First-principles data

amorphous In-Ga oxide (In:Ga = 2:1), In atom (with a share of the trapped electrons; neighbours O at 2.11, 2.14, 2.29, 2.37 and 2.38 Å; nearest metal In at 2.89 Å; 1.94 Å from the defect) at an O vacancy (charge 0; the missing O was bonded to 3 In; nearest metals In at 1.6 Å, In at 1.9 Å, In at 2.3 Å, In at 3.3 Å and In at 3.5 Å); r2SCAN (remark: such values missed their lab check, which had only other elements; a learned potential made the glass); ¹¹⁵In NMR quadrupolar coupling parameter C_Q 284 MHz; electric field gradient asymmetry parameter 0.60
amorphous In-Zn oxide (In:Zn = 5:1), In atom (bonded to 5 O; 2.51 Å from the defect) at an O vacancy (charge +2; the missing O was bonded to 3 In; nearest metals In at 2.3 Å, In at 2.5 Å, In at 3.0 Å, In at 3.6 Å and In at 3.7 Å); LAK on r²SCAN geometries (remark: such values missed their lab check, which had only other elements; a learned potential made the glass; includes a lasting rearrangement of the glass); ¹¹⁵In NMR quadrupolar coupling parameter C_Q 299 MHz